{"compound": "single-silanol-terminated (101) surface of α-cristobalite SiO₂ with a hydroxyl density of 4.9 nm⁻²", "system": "etch step (*O)SiF3 + FNO(g) → *ONO + SiF4(g) (FNO breaking the last Si-O back bond; once the site has reacted with 2 HF), supercell cross-section 1.63 nm²", "method": "r2SCAN+rVV10", "calculated gap of the thin slab with its surface states (before the step) [eV]": 6.63, "calculated gap of the thin slab with its surface states (after the step, with any gaseous product gone) [eV]": 3.56}